Task: estimate the DFT (r2SCAN) result for an interstitial copper atom in corundum-type Ga$_2$O$_3$ (net charge +1 e) (remark: rough, as an atom is too loosely held to be harmonic).
Answer: on-site spring constant k$_{min}$ of copper in the most compliant direction 3.6 eV/Å², intermediate principal on-site spring constant k$_{mid}$ of copper 3.6 eV/Å² and maximum principal value of the onsite force-constant tensor Φ$_{ii}$ of the copper atom 14.1 eV/Å²